Simulation summary

| crystal | case | method | remark | solution energy (taking up rock-salt MgO and giving off monoclinic HfO2) [eV per Mg] |
|---|---|---|---|---|
| free-standing (101) slab of tetragonal (P42/nmc) HfO₂ with 6 cation layers | planes indexed in a 3.6 Å × 3.6 Å × 5.2 Å cell, no surface passivation, 1 substitutional Mg (Hf site, 2nd cation layer) and 1 vacant O site per 45 Å² cell | one-shot HSE06 on r²SCAN+rVV10 orbitals and geometries | not checked against measurements; the doped film is only metastable | 0.189 |